DFT results

With r²SCAN+rVV10, we obtain for PaPo2 (space group Immm) a nearest neighbours (Pa–Po) of 3.20 Å and a nearest neighbours (Po–Po) of 3.22 Å.
Calculations on the uranium vanadium oxide UV3O10 (space group P-1, triclinic) with r²SCAN+U yield a bulk modulus of 114 GPa.